First-principles data

Task: estimate the rVV10 result for a nanosheet of monoclinic TiHf2Se4Te2 [Cm, #8] (1L).
Answer: cleaving energy 0.39 J/m^2

Q: What does r2SCAN+SOC give for Al_{Zn} in trigonal Zn2Ni2Ca3Sb4 [P-3m1, #164] (substitution level 1/6)?
A: The electronic DOS in a window of about ±0.4 eV centered on the Fermi energy is 0.446 states/eV per atom.

Q: What does HSEsol give for a (100) slab of tetragonal CuYbAs2 [P4/nmm, #129] (5.8 Å thin film)?
A: The calculated energy band gap is 0.00 eV.

Task: estimate the r2SCAN+SOC result for a (100) slab of tetragonal Zn2BaSi2 [I4/mmm, #139] (8.9 Å thin film).
Answer: electronic DOS in a window of about ±0.2 eV centered on the Fermi energy 0.200 states/eV per atom

Task: estimate the PBEsol result for Ti2Ni3Si4 [P-3m1] (remark: without LO-TO splitting).
Answer: maximum zone-center phonon frequency (no LO-TO splitting) 366 cm^-1

Q: What does PBEsol give for the (10-11) surface of CaMg6Zn6 [P6/mmm] (12.6 Å film)?
A: The work function is 3.84 eV.

Q: What does PBEsol give for Mn_{Fe} (9-fold site) in orthorhombic Fe5HfB2 [Immm, #71] (substitution level 1/15)?
A: The electronic DOS in a window of about ±0.4 eV centered on the Fermi energy is 0.707 states/eV per atom, the degree of spin polarisation around EF is -13.88 %, the total spin moment per cell is 26.27 μB and the highest spin magnetic moment among all atomic sites is 1.868 μB.

Q: What does r2SCAN give for triclinic Re2SSeTe2 [P-1, #2]?
A: The calculated energy band gap is 0.75 eV.

Task: estimate the HSE06 result for Sr2GeO4 [P21/c].
Answer: formation energy per atom -2.58 eV atom⁻¹

Q: What does optPBE-vdW give for a (110) slab of tetragonal Pt4Ta3 [I4/mmm, #139] (7.1 Å thin film)?
A: The electronic DOS in a window of about ±0.2 eV centered on the Fermi energy is 0.625 states/eV per atom.

Q: What does HSE06 give for Cl substituting for S (site 2 of 2) in Ge3S2Se [P21/m] (1 in 8) (remark: doubtful: it includes the strain energy of another functional's geometry)?
A: The substitution energy E_sub is 0.52 eV.

Task: estimate the r2SCAN result for the (11-20) surface of V4InGaC2 [P-6m2] (5.9 Å film).
Answer: calculated energy band gap 0.00 eV

Q: What does r2SCAN give for orthorhombic ordered MgTe0.5S0.5 [Cmmm, #65] (remark: doubtful: two programs disagree under PBEsol)?
A: The aggregate shear-wave velocity VS is 2.102 km s⁻¹ and the Debye temperature ΘD from the average sound velocity is 229.8 K.

Task: estimate the HSE06 result for Se_{Te}^{×} (site 3 of 3) in monoclinic Pt4S2Se3Te3 [Pm, #6] (24-atom host supercell, chemical potentials taken from the elemental phases) (remark: doubtful: it includes the strain energy of another functional's geometry).
Answer: ΔEf -0.05 eV

Task: estimate the PET-OMat-S (machine-learned potential) result for monoclinic Al3GaAsPSb2 [Cm, #8].
Answer: volume 26.0 Å^3/atom

Q: What does r2SCAN give for monoclinic ordered Sn0.0625Ge0.375Si0.5625 [Pm, #6]?
A: The a-axis lattice constant is 6.814 Å, the b is 3.941 Å and the lattice parameter c is 13.04 Å.

Q: What does HISS+SOC give for the (001) surface of Cs3H2F [Immm] (19.6 Å film)?
A: The ionization potential is 3.89 eV.

Task: estimate the PET-OMat-S (machine-learned potential) result for a (100) slab of tetragonal NiFeHfSi2 [I-4m2, #119] (3.7 Å thin film).
Answer: surface formation energy 2.08 J/m^2

Task: estimate the HISS result for a (100) slab of tetragonal Cr3Mo4 [I4/mmm, #139] (7.5 Å thin film).
Answer: calculated energy band gap 0.00 eV

Task: estimate the HSE06 result for the (11-20) surface of Ta4GaAlC2 [P-6m2] (7.7 Å film).
Answer: calculated energy band gap 0.00 eV

Q: What does r2SCAN give for a (101) slab of tetragonal Zn4Pd5Zr [P4/mmm, #123] (11.8 Å thin film)?
A: The work function is 4.18 eV.

Q: What does HSE06 give for As_{P} in monoclinic W3P [C2, #5] (substitution level 1/8)?
A: The substitution energy E_sub is 1.60 eV.

Q: What does r2SCAN+SOC give for Na substituting for Zr in rock-salt ZrC [Fm-3m] (1 in 16)?
A: The substitution energy E_sub is 7.13 eV.

Task: estimate the WC+SOC result for a (10-10) slab of AlHf2B6 (thickness ≈ 9 Å, indexed as {11-20} in the underlying hexagonal cell, Nb substituted for the outermost Hf).
Answer: work function 4.83 eV

Q: What does r2SCAN+rVV10 give for the (101) surface of Sc2ZrCo3 [P4/mmm] (11.8 Å film)?
A: The work function is 3.64 eV.

Q: What does r2SCAN+rVV10 give for As_{Se} in orthorhombic VAgK2Se4 [Fddd, #70] (substitution level 1/16) (remark: doubtful)?
A: The calculated largest energy gap near the Fermi level is 0.553 eV.

Q: What does CHGNet 0.3.0 (machine-learned potential) give for TaPd [P4/nmm]?
A: The volume is 16.8 Å^3/atom.

Task: estimate the PBEsol result for a (100) slab of Zn2SrAs2 (roughly 8 angstroms thick, using the ordered phase's crystallographic axes, outermost arsenic atoms replaced by antimony).
Answer: work function 3.78 eV

Q: What does r2SCAN give for tetragonal Ti2Si [I4/mcm, #140]?
A: The electronic DOS in a window of about ±0.2 eV centered on the Fermi energy is 0.446 states/eV per atom.

Q: What does r2SCAN+rVV10 give for a (001) slab of cubic CuCo4Se8 [F-43m, #216] (4.9 Å thin film)?
A: The work function is 5.13 eV.

Q: What does vdW-DF-cx give for Mo_{Ta} (next to 3 Ge, 5 Si, 2 Ta and 2 Ti) in monoclinic Ti6Ta2Si5Ge3 [Pm, #6] (substitution level 1/4)?
A: The electronic DOS in a window of about ±0.4 eV centered on the Fermi energy is 0.622 states/eV per atom.

Q: What does HSE06 give for a (100) slab of tetragonal NiCs2H4 [I4/mmm, #139] (12.2 Å thin film)?
A: The film thickness (nucleus to nucleus) is 11.14 Å and the shortest interatomic distance is 1.518 Å.